First-principles data

Calculations on tricalcium aluminate (Ca₃Al₂O₆) (space group I4/mmm, No. 139) with r2SCAN yield a percentage change in lattice constant a for a volume change of 1% of 0.31 and a percent c-axis strain at 1% volumetric strain of 0.39.

With r2SCAN, we obtain for NbNiSi (space group Pnma) a percentage change in lattice constant a for a volume change of 1% of 0.35, a relative change in lattice constant b (%) for a volume expansion of 1% of 0.31 and a percent c-axis strain at 1% volumetric strain of 0.34.

With r2SCAN, we obtain for Pd₂Zn (space group Pnma, No. 62) a percentage change in lattice constant a for a volume change of 1% of 0.37, a relative change in lattice constant b (%) for a volume expansion of 1% of 0.33 and a percent c-axis strain at 1% volumetric strain of 0.30.

With r2SCAN, we obtain for Sr₃Ti₂O₅F₄ (space group I4/mmm, No. 139) a percentage change in lattice constant a for a volume change of 1% of 0.20 and a percent c-axis strain at 1% volumetric strain of 0.59.

With r2SCAN, we obtain for SrZrO3 (space group Cmcm) a percentage change in lattice constant a for a volume change of 1% of 0.38, a relative change in lattice constant b (%) for a volume expansion of 1% of 0.30 and a percent c-axis strain at 1% volumetric strain of 0.32.

Calculations on alpha-Pb3V2O8 (space group C2) with r2SCAN yield a percentage change in lattice constant a for a volume change of 1% of 0.22, a relative change in lattice constant b (%) for a volume expansion of 1% of 0.51 and a percent c-axis strain at 1% volumetric strain of 0.17.

Calculations on MgAlON (space group Pca21) with r2SCAN yield a percentage change in lattice constant a for a volume change of 1% of 0.30, a relative change in lattice constant b (%) for a volume expansion of 1% of 0.35 and a percent c-axis strain at 1% volumetric strain of 0.36.

With r2SCAN, we obtain for molybdenum iron boride (Mo₂FeB₂) (space group P4/mbm, No. 127) a percentage change in lattice constant a for a volume change of 1% of 0.35 and a percent c-axis strain at 1% volumetric strain of 0.30.

With r2SCAN, we obtain for PZT 50/50 (Pb₂ZrTiO₆) (space group Cm, No. 8) a percentage change in lattice constant a for a volume change of 1% of 0.56, a relative change in lattice constant b (%) for a volume expansion of 1% of 0.31 and a percent c-axis strain at 1% volumetric strain of 0.12.

With r²SCAN+U, we obtain for orthorhombic LaFeO3 (space group Pnma) a percentage change in lattice constant a for a volume change of 1% of 0.42, a relative change in lattice constant b (%) for a volume expansion of 1% of 0.33 and a percent c-axis strain at 1% volumetric strain of 0.24.

Calculations on TcO2 (space group P21/c) with r2SCAN yield a percentage change in lattice constant a for a volume change of 1% of 0.53, a relative change in lattice constant b (%) for a volume expansion of 1% of -0.01 and a percent c-axis strain at 1% volumetric strain of 0.50.

With r2SCAN, we obtain for ZrTi₂Ga₄ (space group I4/mmm, No. 139) a percentage change in lattice constant a for a volume change of 1% of 0.28 and a percent c-axis strain at 1% volumetric strain of 0.43.

With r2SCAN, we obtain for Sn₂OF₅ (space group C2/m, No. 12) a percentage change in lattice constant a for a volume change of 1% of 0.35, a relative change in lattice constant b (%) for a volume expansion of 1% of 0.18 and a percent c-axis strain at 1% volumetric strain of 0.54.

Calculations on layered perovskite strontium pyroniobate (space group Cmc2₁, No. 36) with r2SCAN yield a percentage change in lattice constant a for a volume change of 1% of 0.08, a relative change in lattice constant b (%) for a volume expansion of 1% of 0.60 and a percent c-axis strain at 1% volumetric strain of 0.31.

With r2SCAN, we obtain for Rb₂LiGaF₆ (space group R-3m, No. 166) a percentage change in lattice constant a for a volume change of 1% of 0.35 and a percent c-axis strain at 1% volumetric strain of 0.31.

With r2SCAN, we obtain for calcite CaCO3 (space group R-3c) a percentage change in lattice constant a for a volume change of 1% of 0.18 and a percent c-axis strain at 1% volumetric strain of 0.64.